## SrNb2O4 (Pbcm, orthorhombic)
DFT (r2SCAN) results
net spin moment: 0.00 μB/atom

## NbOI3 (C2, monoclinic), (40-1) facet
r²SCAN+rVV10 results
E_surf: 0.16 J m-2

## Ge2NbOF7 (P21, monoclinic)
r²SCAN+rVV10 results
enthalpy of formation: -2.70 eV/atom

## Cd8Sb2Te5 (C2/c, monoclinic)
r²SCAN+rVV10 results
theoretical band gap: 0.63 eV